Q: What does HSE06 on r2SCAN geometries give for an O atom (bonded to 1 In, 1 Ga and 2 Zn; 3.81 Å from the defect) at interstitial H (charge -1; as a hydroxyl; nearest metals Zn at 2.5 Å, Ga at 2.6 Å, Ga at 2.6 Å, Zn at 2.7 Å and In at 3.0 Å) in a-InGaZnO$_{4}$ (remark: such values missed their lab check; a learned potential made the glass; it may ionize in a larger cell; metals trap two of the electrons, and in HSE06 such forms are almost never as stable as charge +1; includes a lasting rearrangement of the glass)?
A: The quadrupole coupling C_Q of ¹⁷O is 2.79 MHz.